Computed values

1. Zr$_2$NbSb [Ama2, orthorhombic]: DFT (LDA) (remark: doubtful: it includes the strain energy of another functional's geometry) formation energy -0.4 eV per atom
2. chalcopyrite MgGeAs$_2$: DFT-HSE06 formation energy -0.4 eV per atom